First-principles data

With r2SCAN+SOC, we obtain for ScAuAg (I4mm) (-2% uniaxial strain along [110]) a N(E) within ~0.2 eV of E<sub>F</sub> of 0.340 states/eV per atom, an average band velocity magnitude at E<sub>F</sub> of 5.667 10⁵ m/s, an energy relative to the unstrained structure of 4.357 meV per atom and an axial stress under uniaxial loading (tensile positive) of -3.835 GPa.
Calculations on MoRuIrO<sub>6</sub> (P3m1) (-0.5% biaxial strain in the (0001) plane) with HSE12s yield a N(E) within ~0.2 eV of E<sub>F</sub> of 0.169 states/eV per atom, a spin polarisation near the Fermi level of 24.07 %, a maximum atom-resolved spin moment of 1.417 μB, an energy relative to the unstrained structure of 2.859 meV per atom and a mean in-plane stress σ<sub>∥</sub> (positive = tensile) of -3.326 GPa.
With DFT (LDA), we obtain for Zr<sub>2</sub>AuCu (I4/mmm) a N(E) within ~0.2 eV of E<sub>F</sub> of 0.965 states/eV per atom and an average band velocity magnitude at E<sub>F</sub> of 5.078 10⁵ m/s.
Calculations on Zr<sub>4</sub>C<sub>2</sub>SbTe (P-6m2) with DFT (PBEsol) (remark: doubtful: the average over energy may be far from the value at the Fermi level itself, and can even change the other way) yield a N(E) within ~0.2 eV of E<sub>F</sub> of 0.384 states/eV per atom.
With r2SCAN+SOC, we obtain for NbTaSi<sub>2</sub>C<sub>4</sub> (P3m1) (-2.4% uniaxial strain along [11-20]) a N(E) within ~0.2 eV of E<sub>F</sub> of 0.360 states/eV per atom, an energy relative to the unstrained structure of 7.988 meV per atom and an axial stress under uniaxial loading (tensile positive) of -8.769 GPa.
With rev-vdW-DF2, we obtain for Au2In3Sb (R3m) a N(E) within ~0.2 eV of E<sub>F</sub> of 0.380 states/eV per atom.
With hybrid DFT (HSE06), we obtain for MoNiGe2 (P4mm) a N(E) within ~0.2 eV of E<sub>F</sub> of 0.492 states/eV per atom and an average band velocity magnitude at E<sub>F</sub> of 4.358 10⁵ m/s.
Calculations on SrAlSi (P4/nmm) with rSCAN yield a N(E) within ~0.2 eV of E<sub>F</sub> of 0.621 states/eV per atom.
With HISS, we obtain for Fe<sub>2</sub>CoPtNi<sub>2</sub> (P4mm) (-1.6% biaxial strain in the (110) plane) (remark: doubtful: it relaxed to a cell whose proportions differ from the given one's by over 8%) a N(E) within ~0.2 eV of E<sub>F</sub> of 0.262 states/eV per atom, a spin polarisation near the Fermi level of -19.39 %, a maximum atom-resolved spin moment of 3.434 μB, an energy relative to the unstrained structure of -37.00 meV per atom and a mean in-plane stress σ<sub>∥</sub> (positive = tensile) of -1.521 GPa.
Calculations on tetragonal MoB with r2SCAN+SOC yield a N(E) within ~0.2 eV of E<sub>F</sub> of 0.321 states/eV per atom.
Calculations on TiCu<sub>2</sub>Al (F-43m) (on the lattice of TiCu2Ga) with DFT (LDA) yield a N(E) within ~0.2 eV of E<sub>F</sub> of 0.584 states/eV per atom and an average band velocity magnitude at E<sub>F</sub> of 3.283 10⁵ m/s.
With DFT (PBEsol), we obtain for BaSrIr<sub>4</sub>Ge<sub>4</sub> (Cmmm) (on the lattice of SrCaIr4Ge4) a N(E) within ~0.2 eV of E<sub>F</sub> of 0.282 states/eV per atom.
With vdW-DF3-opt1, we obtain for ReSeTe (Pm) a N(E) within ~0.2 eV of E<sub>F</sub> of 0.288 states/eV per atom.
Calculations on Hf<sub>2</sub>CuNi<sub>3</sub>Al<sub>2</sub> (P-4m2) with DFT (r2SCAN) yield a N(E) within ~0.2 eV of E<sub>F</sub> of 0.584 states/eV per atom.
Calculations on MoP (Pnma) with DFT (PBEsol) yield a N(E) within ~0.2 eV of E<sub>F</sub> of 0.507 states/eV per atom, a G<sub>VRH</sub> of 125.1 GPa, a Young's modulus (Voigt–Reuss–Hill average) of 315.9 GPa, a ΔE relative to the WC-type structure of 87.95 meV per atom, a Voigt-Reuss-Hill Poisson ratio ν<sub>VRH</sub> of 0.263 and a longitudinal wave velocity of the polycrystalline aggregate of 7.230 km s⁻¹.
Calculations on HfTaAl (Ima2) with DFT (LDA) yield a N(E) within ~0.2 eV of E<sub>F</sub> of 0.508 states/eV per atom.